Simulation summary

gaseous RhOBr2⁻ (triplet, anion of: dibromooxorhodium) was studied in ωB97X-D3(BJ), where its harmonic wavenumber (mode 1 of 6 in ascending order) equals 65 cm-1, its harmonic wavenumber (mode 2 of 6 in ascending order) equals 97 cm-1, its harmonic wavenumber (mode 3 of 6 in ascending order) equals 108 cm-1, its harmonic wavenumber (mode 4 of 6 in ascending order) equals 190 cm-1, its harmonic wavenumber (mode 5 of 6 in ascending order) equals 260 cm-1 and its harmonic wavenumber (mode 6 of 6 in ascending order) equals 974 cm-1.
the gas-phase ion-pair formation e⁻ + Mo(CO)4(PMe3) → Mo(CO)3(PMe3)⁻ + CO⁺ + e⁻ was studied in r²SCAN-D4//ωB97X-D3(BJ) (remark: not checked against measurements), where its thermochemical threshold energy at 0 K equals 14.50 eV.
An O atom (bonded to 1 In, 1 Ga and 1 Zn at 1.79 to 2.11 Å) in amorphous InGaZnO4 of low density (5.24 g/cm³) (defect-free, quenched sample 7) was studied in r²SCAN with semicore states (remark: such values missed their lab check; a learned potential made the glass), where its quadrupole coupling C_Q of ¹⁷O equals 5.61 MHz.
Within transition-state theory on r²SCAN+rVV10, the reaction [C2H3O2]* + MoO2Cl2 → Cl* + [C2H3O2]MoO2Cl at a full inhibitor layer of acetic acid (bound by AcOH + OH* → C2H3O2* + H2O; 0.7 per nm²) on methylated amorphous SiO2 (a model of SiOCH), with 2.8 Si-CH3 and 1.4 OH per nm² (1.45 nm² cell, gas at 10 Pa) (remark: not checked against measurements; an unconfirmed saddle; one patch of a glass that a learned potential made; the slab may have a lower form; with estimated vibrations) is found to have a log10 of the prefactor of the reaction from the adsorbed state in s⁻¹ (400 °C) of 12.5 and a log10 of the rate constant of the reaction from the adsorbed state in s⁻¹ (400 °C) of 2.5.
Within r²SCAN+rVV10, a rearranged form of fluorinated rutile TiO2(110), with terminal F and bridging F, after replacing 0.9 O per nm² by 2 F each (1.15 nm² cell) (remark: sensitive to the slab's thickness) is found to have a mean Bader charge (added F bonded to 1 Ti) of -0.56 e and a mean F-Ti bond length (added F bonded to 1 Ti) of 1.732 Å.
an m-HfO<sub>2</sub> (001) slab in vacuum (P21/c, 6 cation layers) (with 2 × (O added as a peroxide) on each face per 26 Å² cell) was studied in HSE06 on r²SCAN+rVV10 geometries (remark: not checked against measurements; the k-mesh can miss a band edge), where its ionisation energy (mean of both faces) equals 8.59 eV, its electron affinity (mean of both faces) equals 3.86 eV and its calculated band gap (counting any surface states) equals 4.73 eV.
Within PBEsol ΔSCF on r²SCAN+rVV10 geometries, a surface In atom (bonded to 3 P, and to Cl of the adsorbate; 0.3 Å below the adsorbate-free surface's top heavy atom) beside reacted HCl (split into Cl (on In) and H (on P)) on clean InP(110) surface (coverage 0.68 per nm²) (remark: its lab check passed, but had no case like this; its calibration, in a metal, may not carry over; other products may be lower) is found to have a core-level In 3d5/2 binding energy (from the vacuum level of the adsorbate-free surface, calibrated to one measured line) of 448.82 eV.
An O atom (bonded to 3 Ga and 1 Zn; 2.90 Å from the defect) at an O vacancy (charge 0; the missing O was bonded to 3 Ga; nearest metals Ga at 1.6 Å, Ga at 1.8 Å, Ga at 2.4 Å, Zn at 2.7 Å and Ga at 3.5 Å) in amorphous In-Ga-Zn-O (In:Ga:Zn = 1:2:1) was studied in DFT (r2SCAN) (remark: such values missed their lab check; a learned potential made the glass), where its quadrupole coupling C_Q of ¹⁷O equals 2.83 MHz and its field-gradient asymmetry η equals 0.62.